Computed values

formula; space group; system; functional; remark; result; experiment
Al₃PAsSb; Cm, no. 8; +4.5% biaxial strain in the (001) plane; GGA-PBEsol; doubtful; mean electronic relative permittivity 10.80; -
Ga₂Al₃N₄As; Imm2, no. 44; -; TPSS; -; density of states within about 0.2 eV of the Fermi level 0.109 states/eV per atom; -
AgSe; F-43m, no. 216; -; GGA-PBE; -; formation energy 0.08 eV/atom; -
InVTe3; P3m1; +1% biaxial strain in the (0001) plane; DFT-LDA; -; "density of states within about 0.2 eV of the Fermi level 0.664 states/eV per atom; spin polarisation near the Fermi level 93.90 %; largest spin moment on one atom 2.507 μB"; -
TiGeO4; Pmmm; -2% uniaxial strain along [100]; PET-MAD-S 1.6 (machine-learned potential); -; "energy relative to the unstrained cell 5.351 meV/atom; uniaxial stress, positive in tension -8.822 GPa"; -
BSb; -; 2D sheet; GGA-PBEsol; without LO-TO splitting; highest zone-center phonon 725 cm-1; -
IrSi; P2₁3, no. 198; -; GGA-PBE; -; "lattice constant a 4.770 Å; density 13.49 g/cm³; mean distance to the nearest neighbour 2.482 Å"; IrSi (Pnma): density 13.1 g/cm³
Mg2SnGeO6; R3; +1% biaxial strain in the (0001) plane; rigid-ion Morse (force field); -; "energy relative to the unstrained cell 2.614 meV/atom; mean in-plane stress, positive in tension 3.869 GPa"; -
Ti₄Fe₂O; C2/m, no. 12; -; PET-OMAD-S (machine-learned potential); -; "shear modulus (Hill average) 92.39 GPa; Young's modulus (Hill average) 233.7 GPa; Poisson's ratio (Hill average) 0.265; longitudinal speed of sound in a polycrystal 6.962 km/s; transverse speed of sound in a polycrystal 3.937 km/s; elastic Debye temperature 558.7 K"; -
FeCoC₂O₆; R-3, no. 148; -0.8% biaxial strain in the (0001) plane; DFT-LDA; -; "lattice constant a 4.562 Å; lattice constant c 14.50 Å; density 4.476 g/cm³; mean distance to the nearest neighbour 1.439 Å; shortest distance from O to its first shell of neighbours 1.288 Å; longest distance from O to its first shell of neighbours 1.288 Å"; -
ZnSiO₃; R32, no. 155; -1% uniaxial strain along [0001]; GGA-PBEsol; -; "energy relative to the unstrained cell 1.073 meV/atom; uniaxial stress, positive in tension -3.871 GPa"; -
cuprostibite (Cu₂Sb); -; -1.5% uniaxial strain along [110], other dimensions held; r²SCAN; -; "density of states within about 0.2 eV of the Fermi level 0.268 states/eV per atom; energy relative to the unstrained cell 1.582 meV/atom; uniaxial stress, positive in tension -2.197 GPa"; -